Compound; Symmetry; Case; Theory; Remark; Result
gas-phase conversion of MoOCl3 to MoO(NH2NH)Cl2 via protonolysis by N2H4 with release of HCl; -; -; transition-state theory with Eckart tunneling on r2SCAN-D4//ωB97X-D3(BJ); "the same calculation in ωB97M-V missed its lab check on rates; overstated, as the saddle lies below the reactants"; "log10 of the rate constant in cm³ molecule⁻¹ s⁻¹ (100 °C, high-pressure limit) -10.7; log10 of the rate constant in cm³ molecule⁻¹ s⁻¹ (200 °C, high-pressure limit) -11.7; log10 of the rate constant in cm³ molecule⁻¹ s⁻¹ (300 °C, high-pressure limit) -12.3; log10 of the rate constant in cm³ molecule⁻¹ s⁻¹ (400 °C, high-pressure limit) -12.7"
gaseous HCN; -; name: hydrogen cyanide; binary-encounter-Bethe (BEB) theory on G0W0 levels//ωB97X-D3(BJ); this method missed its lab check; peak total electron-impact ionization cross section 3.63 Å²
bare Si(111), with adatoms and rest atoms (2×2); -; F atom (bonded to Si of the surface) of reacted HF (split into F (on Si) and H (on Si)), coverage 0.65 per nm²; PBEsol ΔSCF on r2SCAN+rVV10 geometries; "not checked against measurements; the real surface's full reconstruction is left out; other products may be lower"; core-level F 1s binding-energy shift (relative to F bonded to H in gaseous HF) -3.73 eV
Ge at the coincidence interface of Mo(110) with O-terminated α-quartz SiO2(0001); -; one solute atom per 1.19 nm², matched at 17:6 surface cells, rotated by 4.7°, SiO2 strained by -0.9% and -4.3%; RPBE; "the same calculation in r2SCAN missed its lab check; an idealized interface, with no sites tried inside the SiO2; the partner has distorted; the conductor would break within itself first; the fracture surfaces are metastable; the bare oxygen-rich face may have a lower form"; Rice-Wang change in the work of separation per solute atom (negative if embrittling) (solute on the Mo fracture surface) -2.27 eV
Ta5N6; P63/mcm; interstitial O, most stable site, O taken from H2O with release of H2; PBEsol on rescaled r2SCAN geometries; "not checked against measurements; the real crystal is probably full of vacancies, unlike this ideal one"; "solution energy (without zero-point energy) 3.54 eV; solution energy (with zero-point energy from r2SCAN) 3.35 eV"
OH-terminated anatase TiO2(001) with 4.7 terminal OH groups per nm²; -; "reaction O-H* + O-Ti(NEtMe)3* → (O)2Ti(NEtMe)2* + HNEtMe (later ligand exchange; following O-H* + Ti(NEtMe)4 → O-Ti(NEtMe)3* + HNEtMe; the grafted Ti is bonded to one O of the surface), 1.28 nm² supercell"; HSE06-D3(BJ)//r2SCAN+rVV10; "not checked against measurements; may be largely strain; the starting surface has a lower form"; "reaction energy (to the separated products) 0.01 eV; reaction energy (to the adsorbed products, before desorption) -0.14 eV; desorption energy of the gaseous product 0.14 eV"
Si–Si bond cleavage in the SiGe cluster model Si(OH)3-Si(SiH3)2GeH3 by HF2⁻ in aqueous solution; -; 3 additional explicit water molecules, 1 M etchant, associative mechanism; ωB97M-V/SMD//B3LYP-D4; this method missed its lab check; "Gibbs energy barrier at 25 °C (largest rise from the reactants or any minimum reached first) 34.2 kJ/mol; log10 of the Eyring rate per bond in s⁻¹ (25 °C, 1 mol/L of etchant) 6.8; log10 of the second-order Eyring rate constant per bond in L mol⁻¹ s⁻¹ (25 °C, dilute limit) 6.8"
am-InGaZnO4; -; "O atom (bonded to 1 In, 1 Ga and 1 Zn; 3.55 Å from the defect) at an O vacancy holding one H (charge -1; as H on metal; the missing O was bonded to 2 In and 2 Zn; nearest metals Zn at 1.8 Å, Zn at 2.0 Å, In at 2.1 Å, In at 2.6 Å and Zn at 3.8 Å)"; DFT-r2SCAN; "not checked against measurements; a learned potential made the glass; it may ionize in a larger cell; metals trap two of the electrons, and in HSE06 such forms are almost never as stable as charge +1; without the cell's charged background, about 0.2 eV higher per unit of positive charge; with the core hole its sign may differ"; "initial-state O 1s binding-energy shift (relative to its element's mean in the defect-free film) -0.42 eV; initial-state O 1s binding-energy shift (relative to the same atom without the defect) -0.18 eV"
gaseous GaF3; -; name: gallium trifluoride; binary-encounter-Bethe (BEB) theory on Hartree-Fock orbitals with an ωB97M-V threshold; "not checked against measurements; its ionization threshold is unsure"; "electron-impact ionization rate coefficient (Maxwellian electrons, kT = 2 eV) 1.1e-17 m³/s; electron-impact ionization rate coefficient (Maxwellian electrons, kT = 3 eV) 2e-16 m³/s; electron-impact ionization rate coefficient (Maxwellian electrons, kT = 5 eV) 2.5e-15 m³/s"
clean Cu(100) surface; -; "O atom (in C5O5W; bonded to C; one of 5 alike) of reacted W(CO)6 (split into C5O5W (on Cu) and CO (on Cu)), surface coverage 0.99 nm⁻²"; r2SCAN ΔSCF on r2SCAN+rVV10 geometries; "its lab check passed, but had no case like this; other products may be lower"; core-level O 1s binding energy (from the Fermi level, calibrated to one measured line) 532.11 eV
amorphous Ga-Zn oxide (Ga:Zn = 1:2); -; "O atom (neighbours Zn at 1.82 Å (which has 3 O), Zn at 1.93 Å (4 O), Zn at 1.95 Å (5 O); 3.61 Å from the defect) at an O vacancy (charge +2; the missing O was bonded to 2 Ga and 2 Zn; nearest metals Zn at 2.1 Å, Ga at 2.5 Å, Ga at 2.6 Å, Ga at 2.6 Å and Zn at 2.7 Å), 1 eV broadening, energy scale calibrated to ZnO's measured peak"; r2SCAN with a full core hole; "not checked against measurements; a learned potential made the glass"; "peak cross-section of the O K-edge absorption (1st of 3 peaks) 0.95 Mb; peak cross-section of the O K-edge absorption (2nd of 3 peaks) 0.75 Mb; peak cross-section of the O K-edge absorption (3rd of 3 peaks) 0.45 Mb"
Ga2O3 bulk phase; C2/m; etch reaction 1/2 Ga2O3(s) + 3 iPrOH(g) → Ga(OiPr)3(g) + 1.5 H2O(g); rev-vdW-DF2//r2SCAN+rVV10; only r2SCAN+rVV10 has a lab check's verdict; overall reaction energy per atom removed 1.51 eV
wurtzite ZnO; -; Li incorporated on the Zn sublattice next to Li incorporated on the Zn sublattice, charge -1, spin 1/2, about C1 symmetry, nucleus: Zn with 4 O at 1.94 to 1.99 Å, 1.99 Å from the atom with the most spin; DD-PBE0 on HSE06 geometries; the isotropic part lacks core polarization; "isotropic ⁶⁷Zn hyperfine coupling a -19.3 MHz; axial ⁶⁷Zn hyperfine coupling b (A∥ = a + 2b) 2.29 MHz"
(10-10)-oriented AlN functionalized with a single NH2 at every surface Al site and a single H at every surface N site; -; "reaction N-AlCl2* + NH2 → N-AlCl(NH2)* + Cl (ligand's substitution by a radical; following N-H* + AlCl3 → N-AlCl2* + HCl; the grafted Al is bonded to one N and two NH2 of the surface), cell area 0.93 nm²"; transition-state theory on r2SCAN+rVV10; "not checked against measurements; a barrierless path may exist; the products lie above the transition state"; "log10 of the rate constant of crossing the barrier in s⁻¹ (from the adsorbed state, 300 °C) 6.8; log10 of the rate constant of crossing the barrier in s⁻¹ (from the adsorbed state, 400 °C) 7.5"
adsorbed NH3 + adsorbed I → adsorbed NH2 + adsorbed HI on Al-terminated Ni2Al3(10-11); -; -; RPBE//rev-vdW-DF2; not checked against measurements; reaction energy (each species adsorbed separately) 1.32 eV
amorphous GaZnO_x (Ga/Zn = 1/5); -; "Zn atom (neighbours O at 1.93, 1.93 and 2.00 Å; nearest metal Ga at 2.83 Å; 2.03 Å from the defect) at an O vacancy (charge +1; the missing O was bonded to 1 Ga and 3 Zn; nearest metals Ga at 1.7 Å, Zn at 2.0 Å, Zn at 2.6 Å, Zn at 2.8 Å and Ga at 3.2 Å)"; HSE06 on r2SCAN geometries; "not checked against measurements; a learned potential made the glass; the isotropic part lacks core polarization; this form is never the stable one in HSE06"; "isotropic ⁶⁷Zn hyperfine coupling 108 MHz; principal ⁶⁷Zn hyperfine value (smallest in size) 98.0 MHz; principal ⁶⁷Zn hyperfine value (middle in size) 101 MHz; principal ⁶⁷Zn hyperfine value (largest in size) 124 MHz"
reaction Mo((CH3)3CN)2(N(CH3)2)2* → Mo((CH3)3CN)2(CH3NCH2)(N(CH3)2)* + H* on Si-terminated tetragonal MoSi2(112) precovered with 4.8 CH3 per nm²; -; supercell area of 1.65 nm²; RPBE//rev-vdW-DF2; "the barrier may be too high, as the path starts above the reactants' lowest state; the surface itself rearranges; the layer rearranges into a higher form than its reference, and a lower one may exist"; energy of the transition state relative to the gas-phase reactant 3.20 eV
heavily rhenium-doped ZnO (P63mc, 2.78% of the zinc replaced, 1.2×10²¹ dopant atoms/cm³); -; neutral-dopant supercell, cell held at the pristine r2SCAN lattice, point symmetry 1 at the site, spin-orbit coupling omitted; DFT-r2SCAN; "not checked against measurements; another form is close in energy, and other methods may prefer it"; "calculated mean energy of the second-lowest majority-spin Re d level in the gap (above the valence band edge) 1.15 eV; calculated bottom of the second-lowest majority-spin Re d level in the gap (above the valence band edge) 0.81 eV; calculated top of the second-lowest majority-spin Re d level in the gap (above the valence band edge) 1.28 eV; filling of the second-lowest majority-spin Re d level in the gap 100 %; share on Re of the second-lowest majority-spin Re d level in the gap 55 %"
a-Si:H with 10 at.% H (H12Si108 model); -; reaction Si-H + HCl → Si-Cl + H2 of one molecule with one Si-H bond, representative 1.49 Å Si–H bond, attacked Si with 2 H + 2 Si neighbours, leaving H with 1 Si; r2SCAN+rVV10; "not checked against measurements; a learned potential made the glass; some cells of the glass have a lower form"; energy of the molecule beside the bond before it reacts (relative to the free gas and the empty glass) 1.51 eV
hexagonal La2O3; P-3m1; Si on La's site next to a vacancy of O, charge +3, at a 4-fold site of O, 6-fold site of O and a 4-fold site of O, C1 symmetry, local vibrational mode: the 2nd highest of 4; PBEsol at r2SCAN's lattice; its lab check passed, but had no case like this; harmonic wavenumber 794 cm-1
Li/Ti co-doped rocksalt AlN with 2.08% Li and 4.17% Ti on the cation sites; -; relaxed lattice parameters and positions (zero stress), one Al45Ti2LiN48 SQS, no configurational averaging; r2SCAN+rVV10; this method missed its lab check; energy relative to the wurtzite phase 248.0 meV per formula unit
Pd2Si; P-62m; Al migration by the interstitial mechanism; optB86b-vdW on r2SCAN geometries; "not checked against measurements; a lower path may be missing"; "migration barrier (along [001]) 3.32 eV; upper bound on the migration barrier (in all three dimensions) 3.48 eV; solution energy at the highest saddle (against bulk Al) 2.69 eV"
W–O bond scission in aqueous WO2(OH)-OWO2OH, a molecular model of WO3, by H2O with the aid of NH3; -; with 3 extra water molecules treated explicitly, 1 mol L⁻¹ etchant, via hydrolysis; ωB97M-V/SMD//B3LYP-D4; "this method missed its lab check; the vibrations don't confirm a saddle; the metal has fewer neighbors than in many solids, so may react far more easily than its film; the metal may hold too few waters; ωB97M-V's barriers on metals are below measured ones; forms with a further bridge, which can be much lower, were left out"; "gas-phase electronic part of the Gibbs energy barrier at 25 °C 97.2 kJ/mol; continuum solvation part of the Gibbs energy barrier at 25 °C -50.1 kJ/mol; zero-point part of the Gibbs energy barrier at 25 °C -4.3 kJ/mol; thermal enthalpy part of the Gibbs energy barrier at 25 °C -1.7 kJ/mol; entropic (-TΔS) part of the Gibbs energy barrier at 25 °C 3.1 kJ/mol"
the reaction Rh(CH2CHCH2)(CO)2* → Rh(CO)2* + CH2CHCH2* on Al/Rh-terminated RhAl(110) precovered with 2.0 CH3CH(CH2)CH3 per nm²; -; 1.01 nm² cell; optB88-vdW//rev-vdW-DF2; "the same calculation in rev-vdW-DF2 missed its lab check on clean surfaces' barriers; the layer rearranges into a higher form than its reference, and a lower one may exist"; "activation barrier from the adsorbed reactant 0.52 eV; energy of the transition state relative to the gas-phase reactant -2.58 eV; energy of the transition state less that on the clean surface, both relative to the gas -0.20 eV"
clean Si0.75Ge0.25(001)-(2×1) surface of a layer commensurate with the silicon lattice (−1.0% in-plane strain); -; reaction Te (adatom) + Si (top layer) → Te (top layer) + Si (adatom) (an adatom's exchange into the top layer), 2.36 nm² supercell; transition-state theory on r2SCAN+rVV10; "not checked against measurements; a bare dimer is flat rather than buckled in some state; one random arrangement of the alloy"; "log10 of the rate constant of crossing the barrier in s⁻¹ (from an intermediate, 400 °C) -1.7; log10 of the rate constant of crossing the barrier in s⁻¹ (from an intermediate, 600 °C) 1.7; log10 of the rate constant of crossing the barrier in s⁻¹ (from an intermediate, 800 °C) 3.8; log10 of the rate constant of crossing the barrier in s⁻¹ (from an intermediate, 1000 °C) 5.3"
AlAs (F-43m) at a substitutional S doping level of 3.4×10²⁰ cm⁻³ (As-site dopant fraction x = 1.56%); -; periodic charge-neutral doping, pristine r2SCAN lattice constants, SOC not included; LAK on r2SCAN geometries; not checked against measurements; "Fermi level above the conduction band edge (undoped host with as many electrons in rigid bands) 0.198 eV; density of states at the Fermi level (undoped host with as many electrons in rigid bands) 2.8e+21 per eV per cm³"
cadmium-doped InAlP2 (P-4m2) containing 6.8×10²⁰ cm⁻³ of substitutional Cd_Al (6.25% of that sublattice); -; neutral dopants arranged periodically in an ordered alloy, fixed undoped r2SCAN cell, without spin-orbit interaction; LAK on r2SCAN geometries; the same calculation in HSE06 missed its lab check; calculated change in the band gap on doping (between the host-like band edges) -0.019 eV
amorphous phase of In-Ga-Zn-O with 2:1:3 cation stoichiometry; -; "Zn atom (bonded to 4 O; to 5 O without the defect; 2.51 Å from the defect) at an O vacancy holding two H (charge +2; as one H on metal and a hydroxyl; the missing O was bonded to 2 In and 2 Zn; nearest metals In at 2.1 Å, In at 2.2 Å, Zn at 2.6 Å, Zn at 3.1 Å and Zn at 3.2 Å)"; LAK on r2SCAN geometries; "such values missed their lab check; a learned potential made the glass"; quadrupole coupling C_Q of ⁶⁷Zn -16.1 MHz
θ-Al2O3; -; vacancy on the Al sublattice, Al site, CN = 4 (O), d_avg = 1.77 Å, M = 1 μB (q = -2), 0 μB (q = -3); DFT-HSE06; "an unsure charge correction; such energies were too low in their lab check"; "vertical emission energy if radiative (electron capture at charge -2) 2.67 eV; vertical photoionization energy (electron release from charge -3) 5.55 eV; vertical emission energy if radiative (hole capture at charge -3) 1.02 eV; vertical photoionization energy (hole release from charge -2) 3.91 eV"
amorphous phase of In-Ga-Zn-O with 4:1:1 cation stoichiometry; -; "In atom (bonded to 6 O; 3.97 Å from the defect) at interstitial H (charge +1; as a hydroxyl; nearest metals Zn at 2.5 Å, In at 2.6 Å, In at 2.6 Å, In at 3.3 Å and Zn at 3.4 Å)"; DFT-r2SCAN; "such values missed their lab check, which had only other elements; a learned potential made the glass; the sign means little, as η is near 1"; "quadrupole coupling C_Q of ¹¹⁵In 236 MHz; field-gradient asymmetry η 0.92"
polar Pca2₁ HfO2 containing Lu on 6.25% of cation sites together with compensating O-site vacancies on 1.56% of O sites; -; (001) growth plane, +2% biaxial strain, disorder represented by a single quasi-random Hf30Lu2O63 supercell; r2SCAN+rVV10; -; "mean Bader charge of Lu 2.21 e; mean Bader charge of Hf 2.73 e; mean Bader charge of O -1.37 e"
RuF adsorbed on Ru/Si-terminated CsCl-type RuSi(110) precovered with 14.4 Ru per nm²; -; 0.97 nm² cell; optB88-vdW//rev-vdW-DF2; "the same calculation in rev-vdW-DF2 missed its lab check on clean surfaces; the surface itself rearranges; the program warned about an electronic state"; "formation energy (against Ru(s), HF(g) and H2(g)) -1.20 eV; change in adsorption energy from the clean surface (positive if weaker) -1.94 eV"